Simulation summary

We ran rev-vdW-DF2 on Al(N(CH3)2)3 adsorbed on Al/Ni-terminated NiAl(110) precovered with 12.2 Al per nm² (1.64 nm² surface supercell) and found that its nearest-neighbor distance from adsorbate Al to surface Al is 2.57 Å, its smallest bond length between N of the adsorbate and Al of the surface is 1.99 Å, its r_max(Al–N), adsorbate-internal bonds is 2.00 Å and its r_max(C–N), adsorbate-internal bonds is 1.50 Å.
We ran rev-vdW-DF2 on atomic Al adsorbed on Al-terminated D023-ZrAl3(110) and found that its nearest-neighbor distance from adsorbate Al to surface Al is 2.62 Å.